- Al6 C3 N2 (R-3m, rhombohedral), phosphorus incorporated on the carbon sublattice (4-fold site), 1 in every 12 substituted: PBE0 (remark: doubtful) computed largest energy gap near the Fermi level 0.525 eV, total magnetization of the cell 0.500 μ_B, maximum atom-resolved spin moment 0.016 μ_B
- RbCdZrF7 (Cmcm), Al substituting for Cd, 1 in 4: HSE06 computed largest energy gap near the Fermi level 6.174 eV, computed energy of the lowest unoccupied state relative to the highest occupied state 0.000 eV
- Cu1 Mg1 O4 V1 (Cmcm, orthorhombic), niobium incorporated on the vanadium sublattice, 1 in every 6 substituted: PBEsol computed largest energy gap near the Fermi level 1.394 eV, computed energy of the lowest unoccupied state relative to the highest occupied state 1.394 eV
- thortveitite-type scandium pyrogermanate, rhodium incorporated on the scandium sublattice, 1 in every 6 substituted: HSEsol computed largest energy gap near the Fermi level 3.898 eV, computed energy of the lowest unoccupied state relative to the highest occupied state 3.898 eV
- α-cristobalite silica (P4_12_12, tetragonal), gold incorporated on the silicon sublattice, 12.5% Au-doped: r2SCAN computed largest energy gap near the Fermi level 2.805 eV, computed energy of the lowest unoccupied state relative to the highest occupied state 0.378 eV [measured: undoped SiO2 (phase not stated): band gap = 9.0 eV (300 K)]
- C3 Si2 Ti1 (Cm, monoclinic): r²SCAN+D3(BJ) computed largest energy gap near the Fermi level 1.772 eV, computed energy of the lowest unoccupied state relative to the highest occupied state 1.772 eV
- Al4 Ba1 O7 (Pmn2_1, orthorhombic): HSE06 computed largest energy gap near the Fermi level 6.074 eV, computed energy of the lowest unoccupied state relative to the highest occupied state 6.074 eV
- In2GaAlN4 (Amm2): TASK computed largest energy gap near the Fermi level 1.651 eV, computed energy of the lowest unoccupied state relative to the highest occupied state 1.651 eV
- Ba1 Pd1 S2 (Cmcm, orthorhombic), oxygen incorporated on the sulfur sublattice, 1 in every 16 substituted: TASK computed largest energy gap near the Fermi level 0.617 eV, computed energy of the lowest unoccupied state relative to the highest occupied state 0.617 eV
- Ga2 La5 Ru3 (I2_13, cubic): CAM-B3LYP (remark: doubtful) computed largest energy gap near the Fermi level 1.968 eV, computed energy of the lowest unoccupied state relative to the highest occupied state 1.968 eV
- Ag1 S2 Y1 (Pnma, orthorhombic), neutral yttrium monovacancy, cell size N_atoms = 32: HSE06 computed largest energy gap near the Fermi level 2.264 eV, computed energy of the lowest unoccupied state relative to the highest occupied state 0.000 eV
- Ge7 Si5 Sn2 (P1, triclinic), phosphorus incorporated on the germanium sublattice (site 2 of 7), 1 in every 14 substituted: HSE06 computed largest energy gap near the Fermi level 0.837 eV, computed energy of the lowest unoccupied state relative to the highest occupied state 0.000 eV
- ZrO2 (P42/nmc), Pt substituting for Zr, 1 in 16: LDA (VWN) computed largest energy gap near the Fermi level 2.282 eV, computed energy of the lowest unoccupied state relative to the highest occupied state 2.282 eV [measured: undoped ZrO2 (tetragonal, P42/nmc): band gap = 5.8 eV]
- CdGeTeO6 (P312): r²SCAN+D3(BJ)-ATM computed largest energy gap near the Fermi level 2.734 eV, computed energy of the lowest unoccupied state relative to the highest occupied state 2.734 eV
- B5N3As2 (Cm), Sb substituting for As (site 1 of 2), 1 in 6: HSE06 computed largest energy gap near the Fermi level 0.430 eV, computed energy of the lowest unoccupied state relative to the highest occupied state 0.430 eV
- Mg25 Mn2 Se27 (Imm2, orthorhombic), dopants close together: HISS computed largest energy gap near the Fermi level 3.654 eV, computed energy of the lowest unoccupied state relative to the highest occupied state 3.654 eV, total magnetization of the cell 10 μ_B, maximum atom-resolved spin moment 4.602 μ_B